Calculated properties

Within N12, Ta3W2Ru3 (Imm2) (remark: doubtful: it includes the strain energy of another functional's geometry) is found to have a heat of formation of 0.00 eV per atom.